1. Ti$_2$MoTe$_2$S$_4$ [R$\bar{3}$m, #166]: DFT-r2SCAN calculated band-gap energy 0.0 eV
2. Pd$_2$RhSbTe$_2$ [Pnma, #62]: DFT-r2SCAN volume per atom 21 Å3/atom
3. Zr$_3$Pt$_4$As$_4$ [P$\bar{4}$3m, #215], He$_\text{i}$ defect: DFT-r2SCAN change in total magnetic moment of the cell on adding one He atom 0.00 Bohr magnetons
4. InVO4 [Pnma], (201) surface: r²SCAN+rVV10 specific surface energy 1.1 J/m2
5. CePO4 [P6222], (10-10) surface, on: cation: r²SCAN+U cation-site H$_2$O adsorption energy -0.86 eV, cation-site NH$_3$ adsorption energy -0.98 eV, E$_{ads}$(H$_2$O) − E$_{ads}$(NH$_3$) on a metal or metalloid ion 0.12 eV
6. rock-salt AgF: r²SCAN+rVV10 formation enthalpy -1.1 eV per atom; vs expt.: formation enthalpy = -202.9 kJ/mol, or -1.051 eV/atom (298 K)
7. Ti$_7$S$_8$ [Amm2, #38]: DFT-PBEsol bulk modulus 110 GPa
8. Th2N2H [P-3m1]: DFT-r2SCAN ρ 9.40 g cm⁻³, energy relative to competing phases 191 meV atom⁻¹, energy of cohesion 6.14 eV per atom, electronic density of states at the Fermi level N(E$_F$) 0.62 per eV per atom
9. BaSrGaTaO$_6$ [F$\bar{4}$3m, #216]: DFT-r2SCAN bulk modulus 178 GPa
10. Cs$_2$NbI$_4$F$_2$ [I4/mmm, #139], (101)-oriented surface: r²SCAN+rVV10 specific surface energy 0.1 J/m2
11. AgZn2BSe4 [I-42m], (103) surface: DFT-r2SCAN specific surface energy 0.4 J/m2
12. In$_4$GaO$_6$(PO$_4$) [P$\bar{1}$, #2]: DFT-r2SCAN calculated minimum direct band gap 2.31 eV, calculated electronic band gap E$_g$ with SOC included 2.32 eV
13. Sm2Ge2O7 [P41212]: DFT-r2SCAN formation enthalpy -2.8 eV per atom
14. TiAl3-type NbGa$_3$, (112)-oriented surface, slab: large: DFT-r2SCAN DFT-r2SCAN adsorption energy of atomic hydrogen -0.35 eV, DFT-r2SCAN adsorption energy of atomic nitrogen -0.66 eV, hydrogen adsorption energy minus nitrogen adsorption energy with the r2SCAN meta-GGA functional 0.31 eV
15. Sr$_8$Bi$_3$AsTe$_2$ [C2, #5], Vac$_\text{Te}$ (q = 0) defect, Te-rich limit: r²SCAN+rVV10 defect formation enthalpy ΔH$_f$ 4.5 eV
16. Sc$_2$Hf$_3$MoN$_6$ [C2/m, #12]: DFT-r2SCAN magnetic moment per atom 0.0 Bohr magnetons per atom
17. Ag2Al6AsP3S4 [Pm], carriers: holes: HSE06 with spin-orbit coupling where it matters, at 300 K density of states effective mass of holes calculated with the HSE06 hybrid functional 0.96 mₑ
18. SrPtSi [P2$_1$3, #198]: DFT-r2SCAN shear modulus G 30 GPa, Young modulus 81 GPa
19. Sr$_2$CaF$_6$ [Immm, #71], (101)-oriented surface: r²SCAN+rVV10 specific surface energy 0.5 J/m2
20. La$_2$IrAg [P2$_1$/m, #11]: DFT-r2SCAN bulk modulus 60 GPa
21. NaNbN$_2$ [I$\bar{4}$2d, #122]: DFT-r2SCAN formation enthalpy -1.0 eV per atom
22. AuGaO$_2$ [R$\bar{3}$m, #166]: HSEsol calculated band-gap energy 1.1 eV
23. Ca2Ag17 [R-3m]: DFT-r2SCAN shear modulus G 24 GPa, Young modulus 65 GPa
24. CaCdHfS$_4$ [P4$_1$22, #91]: DFT-r2SCAN magnetic moment per atom 0.0 Bohr magnetons per atom